Computed values

formula & symmetry & method & result \\
\hline
triclinic Ti$_2$CoY$_2$N$_5$ & P$\bar{1}$ & r²SCAN & formation energy -1.6 eV/atom \\
monoclinic Te$_2$S$_3$ & Cm & r2SCAN+rVV10 & volume 26 Å³/atom \\
tetragonal WCu$_4$O$_5$ & P4$_2$nm & r²SCAN & volume 13 Å³/atom \\
hexagonal Co$_3$W(11$\bar{2}$0) & P$\bar{6}$m2 & r²SCAN & work function 4.2 eV \\
YRu(BO3)2 & R-3 & r²SCAN & shear modulus 61 GPa; Young's modulus 163 GPa \\
triclinic Ga$_5$BaSi$_3$ & P1 & r²SCAN & density 4.90 g/cm³; energy above competing phases 42 meV/atom; cohesive energy 3.60 eV/atom; states at Fermi level 0.17 per eV per atom \\
monoclinic Ti$_2$ON$_2$ & C2/m & r2SCANh & volume 11 Å³/atom \\
trigonal BiZn$_3$ & P$\bar{3}$ & r2SCAN+rVV10 & formation energy 0.0 eV/atom \\